LDA gives a neutral missing Mg atom (V_Mg) (next to 12 Cu and 4 Mg) in Mg3CdCu8 (P-4m2) (pure-element reservoirs, 24-atom supercell) (remark: doubtful: it includes the strain energy of another functional's geometry) a formation energy E_f of 1.76 eV.
r²SCAN+rVV10 predicts that a neutral Te-on-Se antisite defect (Te_Se) in Ge4SSeTe2 (Pm) (pure-element reservoirs, 32-atom supercell) (remark: doubtful: it includes the strain energy of another functional's geometry) has a formation energy E_f of 0.27 eV.
r2SCAN predicts that a neutral O interstitial in CaCl2 (Fm-3m) (24-atom cell, Cl-rich) has a formation energy E_f of 0.88 eV.
SevenNet-0 (machine-learned potential) gives a neutral S vacancy (site 1 of 3) in a sheet of Ga8Se5S3 (32-atom cell, from the pure elements) a formation energy E_f of 2.05 eV.